Relaxed structures from a DFT study of [CH3][N]1[SiH2]2[N]([CH3])[C]12[CH3] adsorbed on Ni/Si-terminated NiSi(010) (axes b < a < c)

They can include metastable forms and reference structures, such as a clean host or a free molecule. Learned potentials proposed many of the starting structures, and made any amorphous part.

A slab (C4H11N2Ni40Si41), relaxed in rev-vdW-DF2 with the first 32 atoms held:
98
Lattice="11.2008 0 0 -5.6004 10.3126 0 0 0 25" pbc="T T F"
Ni 1.742 0.04 6
Ni 7.342 0.04 6
Si -0.473 0.931 6
Si 5.128 0.931 6
Ni 1.058 2.618 6
Ni 6.659 2.618 6
Si 3.273 3.509 6
Si 8.873 3.509 6
Ni 1.742 5.196 6
Ni 7.343 5.196 6
Si -0.473 6.087 6
Si 5.128 6.087 6
Ni 1.058 7.774 6
Ni 6.659 7.774 6
Si -2.328 8.666 6
Si 3.273 8.666 6
Si 2.328 1.647 7.682
Si 7.928 1.647 7.682
Ni -1.058 2.538 7.682
Ni 4.542 2.538 7.682
Si 0.473 4.225 7.682
Si 6.073 4.225 7.682
Ni -1.742 5.117 7.682
Ni 3.858 5.117 7.682
Si -3.273 6.803 7.682
Si 2.328 6.803 7.682
Ni -1.058 7.695 7.682
Ni 4.542 7.695 7.682
Si 0.473 9.382 7.682
Si 6.073 9.382 7.682
Ni -1.742 10.273 7.682
Ni 3.858 10.273 7.682
Si -0.421 0.956 9.296
Ni 1.081 2.647 9.339
Si 8.837 3.526 9.307
Si 5.15 6.075 9.342
Si 3.221 8.652 9.328
Ni 1.77 0.045 9.364
Ni 7.31 0.044 9.389
Si 5.114 0.934 9.369
Ni 6.627 2.631 9.354
Si 3.304 3.51 9.379
Ni 1.757 5.209 9.359
Ni 7.339 5.209 9.352
Si -0.466 6.11 9.351
Ni 1.039 7.79 9.35
Ni 6.693 7.778 9.399
Si -2.299 8.668 9.375
Ni 9.45 0 10.879
Ni -1.081 2.568 10.93
Si 2.342 1.656 11.032
Si 7.945 1.7 10.987
Si 0.451 4.237 10.995
Ni -1.727 5.108 10.988
Ni 3.886 5.115 11.043
Ni 4.529 7.669 10.959
Si 5.977 9.41 10.965
Ni 4.522 2.51 11.135
Si 6.07 4.189 11.058
Si -3.238 6.774 11.08
Si 2.332 6.813 11.052
Ni -1.057 7.684 11.114
Si 0.471 9.33 11.112
Ni -1.718 10.28 11.078
Ni 1.568 0.138 12.493
Ni 7.437 0.094 12.474
Ni 0.998 2.655 12.529
Ni 1.719 5.214 12.539
Ni 6.612 7.851 12.479
Ni 6.695 2.613 12.595
Ni 7.368 5.182 12.587
Si 3.294 8.7 12.577
Si -2.502 8.791 12.629
Si 10.633 0.969 12.657
Si 8.853 3.433 12.697
Si 3.146 3.503 12.665
Si -0.426 5.98 12.712
Si 5.246 6.063 12.652
Si 5.236 0.833 12.777
Ni 1.114 7.756 12.801
H 1.561 7.559 14.287
N -1.721 9.003 14.334
C 4.605 0.044 14.569
Si -0.039 8.159 14.666
H 2.868 1.331 14.792
H 7.289 0.855 14.936
H -3.011 7.606 15.248
C 3.792 1.071 15.335
H -3.592 9.29 15.334
N 0.118 9.784 15.316
H 4.381 1.995 15.435
C -2.701 8.649 15.403
H -0.367 7.136 15.707
C 6.83 0.271 15.765
H 2.005 9.927 16.183
H 3.535 0.719 16.347
H -2.233 8.747 16.393
H 6.524 0.985 16.549

A slab (C4H11N2Ni40Si41), relaxed in rev-vdW-DF2 with the first 32 atoms held:
98
Lattice="11.2008 0 0 -5.6004 10.3126 0 0 0 25" pbc="T T F"
Ni 1.742 0.04 6
Ni 7.342 0.04 6
Si -0.473 0.931 6
Si 5.128 0.931 6
Ni 1.058 2.618 6
Ni 6.659 2.618 6
Si 3.273 3.509 6
Si 8.873 3.509 6
Ni 1.742 5.196 6
Ni 7.343 5.196 6
Si -0.473 6.087 6
Si 5.128 6.087 6
Ni 1.058 7.774 6
Ni 6.659 7.774 6
Si -2.328 8.666 6
Si 3.273 8.666 6
Si 2.328 1.647 7.682
Si 7.928 1.647 7.682
Ni -1.058 2.538 7.682
Ni 4.542 2.538 7.682
Si 0.473 4.225 7.682
Si 6.073 4.225 7.682
Ni -1.742 5.117 7.682
Ni 3.858 5.117 7.682
Si -3.273 6.803 7.682
Si 2.328 6.803 7.682
Ni -1.058 7.695 7.682
Ni 4.542 7.695 7.682
Si 0.473 9.382 7.682
Si 6.073 9.382 7.682
Ni -1.742 10.273 7.682
Ni 3.858 10.273 7.682
Ni 7.328 0.063 9.345
Si -0.446 0.956 9.325
Si 3.246 3.483 9.334
Ni 7.371 5.205 9.347
Si 5.19 6.081 9.308
Si 3.225 8.688 9.299
Ni 1.768 0.043 9.369
Si 5.117 0.937 9.368
Ni 1.058 2.634 9.361
Ni 6.658 2.642 9.369
Si 8.885 3.534 9.364
Ni 1.713 5.195 9.378
Si -0.489 6.08 9.371
Ni 1.028 7.786 9.351
Ni 6.696 7.784 9.4
Si -2.307 8.672 9.365
Ni 3.851 5.103 10.892
Ni 4.543 7.714 10.884
Ni 3.874 10.301 10.948
Si 2.349 1.628 11.044
Si 7.926 1.64 11.015
Ni 4.527 2.536 11.035
Ni -1.077 2.551 11.04
Si 2.393 6.83 10.96
Si 0.464 9.375 11.044
Si 6.035 9.411 11.008
Si 0.468 4.221 11.094
Si 6.04 4.269 11.051
Ni -1.704 5.133 11.142
Si -3.286 6.715 11.092
Ni -1.074 7.679 11.072
Ni -1.708 10.263 11.109
Ni 6.64 2.665 12.546
Ni 1.815 5.285 12.517
Ni 6.563 7.748 12.521
Ni 1.235 7.864 12.517
Ni 1.702 0.045 12.563
Ni 7.396 0.062 12.552
Ni 1.065 2.616 12.57
Si 8.711 3.506 12.578
Si 4.955 6.107 12.626
Si -2.455 8.617 12.638
Si -0.436 0.882 12.684
Si 5.254 0.909 12.692
Si 3.187 3.492 12.656
Si -0.312 6.21 12.741
Si 3.374 8.686 12.671
Ni 7.159 5.232 12.848
N -2.015 7.936 14.326
H 6.972 5.001 14.402
H -1.336 3.976 14.578
Si -3.431 6.562 14.551
C -1.008 6.808 14.562
H 0.77 8.026 14.897
N -1.921 5.913 15.241
H -2.966 9.585 15.224
H -1.185 9.619 15.35
C 0.208 7.207 15.386
C -2.071 8.966 15.392
C -1.533 4.566 15.521
H 0.897 6.352 15.464
H 6.883 7.178 15.583
H 8.871 4.044 16.068
H -0.604 4.519 16.112
H -0.077 7.522 16.403
H -2.146 8.489 16.38

A slab (C4H11N2Ni40Si41), relaxed in rev-vdW-DF2 with the first 32 atoms held:
98
Lattice="11.2008 0 0 -5.6004 10.3126 0 0 0 25" pbc="T T F"
Ni 1.742 0.04 6
Ni 7.342 0.04 6
Si -0.473 0.931 6
Si 5.128 0.931 6
Ni 1.058 2.618 6
Ni 6.659 2.618 6
Si 3.273 3.509 6
Si 8.873 3.509 6
Ni 1.742 5.196 6
Ni 7.343 5.196 6
Si -0.473 6.087 6
Si 5.128 6.087 6
Ni 1.058 7.774 6
Ni 6.659 7.774 6
Si -2.328 8.666 6
Si 3.273 8.666 6
Si 2.328 1.647 7.682
Si 7.928 1.647 7.682
Ni -1.058 2.538 7.682
Ni 4.542 2.538 7.682
Si 0.473 4.225 7.682
Si 6.073 4.225 7.682
Ni -1.742 5.117 7.682
Ni 3.858 5.117 7.682
Si -3.273 6.803 7.682
Si 2.328 6.803 7.682
Ni -1.058 7.695 7.682
Ni 4.542 7.695 7.682
Si 0.473 9.382 7.682
Si 6.073 9.382 7.682
Ni -1.742 10.273 7.682
Ni 3.858 10.273 7.682
Ni 6.655 2.629 9.346
Si 3.249 3.498 9.337
Ni 7.358 5.198 9.331
Si -0.432 6.07 9.325
Si 5.147 6.102 9.339
Si -2.348 8.696 9.334
Si 3.267 8.679 9.349
Ni 1.736 0.061 9.351
Ni 7.337 0.053 9.364
Si -0.472 0.947 9.355
Si 5.111 0.939 9.364
Ni 1.054 2.624 9.378
Si 8.883 3.512 9.36
Ni 1.755 5.199 9.354
Ni 1.079 7.785 9.381
Ni 6.658 7.803 9.388
Ni -1.032 7.677 10.935
Si 7.943 1.671 11.021
Ni 4.504 2.547 11.003
Si 6.052 4.231 11.003
Ni -1.683 5.125 11.027
Ni 3.874 5.108 10.988
Si -3.233 6.759 10.991
Si 2.379 6.792 11.045
Ni 4.532 7.707 11.031
Si 0.425 9.396 11.018
Ni 3.874 10.298 11.041
Si 2.293 1.603 11.102
Ni -1.073 2.556 11.071
Si 0.497 4.209 11.07
Si 6.045 9.428 11.055
Ni -1.78 10.264 11.078
Ni 7.304 0.095 12.507
Ni 6.654 2.684 12.537
Ni 6.666 7.779 12.532
Ni 1.141 7.857 12.541
Si 5.199 0.958 12.642
Ni 1.055 2.627 12.635
Ni 1.764 5.242 12.596
Ni 7.325 5.235 12.554
Si 5.194 6.052 12.635
Si -2.37 8.533 12.597
Si 3.203 3.497 12.663
Si 8.794 3.542 12.664
Si -0.36 6.139 12.664
Si 3.307 8.773 12.699
Si 10.647 0.994 12.761
Ni -3.93 10.277 12.764
N 4.269 9.119 14.305
H -3.421 10.293 14.305
H 7.821 0.772 14.525
Si -4.88 9.302 14.53
C 9.951 0.303 14.582
H 0.745 2.174 14.95
C 8.708 0.931 15.17
H 3.967 7.255 15.241
H 8.83 2.019 15.274
C 3.722 8.311 15.432
N -0.104 0.283 15.46
H -4.419 8.249 15.484
H 2.627 8.406 15.49
C 0.47 1.547 15.844
H 8.496 0.5 16.162
H 1.392 1.383 16.419
H 4.18 8.628 16.379
H -0.232 2.136 16.456

A slab (C4H11N2Ni40Si41), relaxed in rev-vdW-DF2 with the first 32 atoms held:
98
Lattice="11.2008 0 0 -5.6004 10.3126 0 0 0 25" pbc="T T F"
Ni 1.742 0.04 6
Ni 7.342 0.04 6
Si -0.473 0.931 6
Si 5.128 0.931 6
Ni 1.058 2.618 6
Ni 6.659 2.618 6
Si 3.273 3.509 6
Si 8.873 3.509 6
Ni 1.742 5.196 6
Ni 7.343 5.196 6
Si -0.473 6.087 6
Si 5.128 6.087 6
Ni 1.058 7.774 6
Ni 6.659 7.774 6
Si -2.328 8.666 6
Si 3.273 8.666 6
Si 2.328 1.647 7.682
Si 7.928 1.647 7.682
Ni -1.058 2.538 7.682
Ni 4.542 2.538 7.682
Si 0.473 4.225 7.682
Si 6.073 4.225 7.682
Ni -1.742 5.117 7.682
Ni 3.858 5.117 7.682
Si -3.273 6.803 7.682
Si 2.328 6.803 7.682
Ni -1.058 7.695 7.682
Ni 4.542 7.695 7.682
Si 0.473 9.382 7.682
Si 6.073 9.382 7.682
Ni -1.742 10.273 7.682
Ni 3.858 10.273 7.682
Si -0.467 0.921 9.347
Si 5.148 0.917 9.336
Ni 1.037 2.62 9.334
Si 3.224 3.513 9.323
Si 8.873 3.523 9.348
Si 5.155 6.111 9.322
Ni 6.672 7.797 9.344
Si 3.27 8.692 9.338
Ni 1.749 0.053 9.364
Ni 7.349 0.051 9.353
Ni 6.674 2.623 9.384
Ni 1.716 5.208 9.384
Ni 7.363 5.209 9.379
Si -0.501 6.089 9.388
Ni 1.038 7.785 9.372
Si -2.318 8.664 9.364
Ni 4.516 2.516 10.933
Ni -1.083 2.513 11.012
Si 0.451 4.155 11.043
Si 5.998 4.241 10.988
Ni 3.866 5.135 10.95
Si 2.386 6.846 10.989
Ni 4.543 7.722 10.987
Si 0.446 9.39 11.03
Si 6.101 9.372 11.043
Ni -1.735 10.278 11.023
Si 7.945 1.617 11.074
Si 2.315 1.674 11.064
Ni -1.719 5.106 11.145
Si -3.268 6.813 11.054
Ni -1.095 7.698 11.107
Ni 3.899 10.276 11.056
Ni 1.811 5.22 12.446
Ni 6.56 2.653 12.491
Ni 7.238 5.243 12.523
Ni 1.107 7.812 12.531
Ni 7.325 0.042 12.589
Ni 1.768 0.084 12.594
Si -0.318 0.923 12.635
Si 3.293 3.487 12.61
Si 8.684 3.493 12.64
Ni 6.639 7.803 12.588
Si 5.168 0.888 12.687
Si -0.318 6.077 12.658
Si 5.119 6.089 12.686
Si 3.241 8.631 12.704
Si -2.417 8.662 12.729
Ni 1.092 2.703 12.775
H 9.376 3.238 13.99
Si 0.189 3.682 14.552
H -2.741 5.431 14.57
N -0.629 5.5 14.589
C -1.932 5.81 15.219
H 0.13 8.065 15.174
C 0.494 5.966 15.332
H -2.064 6.899 15.31
N 1.301 4.958 15.475
H 3.231 5.812 15.563
H -0.45 3.142 15.81
H 3.139 4.05 15.806
C 0.649 7.352 15.834
H 1.711 7.629 15.886
C 2.642 5.003 16.026
H -2.002 5.327 16.206
H 0.217 7.437 16.847
H 2.604 5.151 17.117
